We ran DFT-r2SCAN on BaSrOI2 (space group No. 46) (remark: doubtful: it includes the strain energy of another functional's geometry) and found that its excess enthalpy over a mechanical mixture of Ibam Sr2OI2 and Ibam Ba2OI2 is 8.631 meV per atom.